Computed values

Compound & Symmetry & System & Method & Remark & Result \\
\hline
tetragonal Ag1 Hf1 Zn1 & P4/nmm, #129 & - & PBEsol & - & lowest optical phonon at the zone centre (negative if imaginary) 73.86 cm⁻¹ \\
rhombohedral S2 Ta1 & R$\bar{3}$m, #166 & Ag$_{\mathrm{Ta}}$ center, 1 in 8 & GAM & doubtful: it includes the strain energy of another functional's geometry & substitution energy 3.40 eV \\
monoclinic La2 Ni1 O6 Zn1 & C2/m, #12 & neutral V$_{\mathrm{La}}$ center, 40-atom cell & r²SCAN+rVV10 & - & largest spin moment on one atom 0.501 μB \\
tetragonal Mo1 Ni2 Zn1 & P4/mmm, #123 & - & r²SCAN & - & formation energy -0.12 eV per atom \\